PBEsol gives a neutral Si-on-Pd antisite in PdPtCo2Si4 (Pm, no. 6) (32-atom cell, from the pure elements) a formation energy of 2.1 eV.